DFT results

LDA run on PtNi2Cu2Al5 (P3m1) finished: calculated band gap = 0.00 eV